HSE06 hybrid DFT run on Ag2Ga2Te3S (space group C2) finished: calculated least direct gap = 1.43 eV, calculated band gap with spin-orbit coupling = 1.29 eV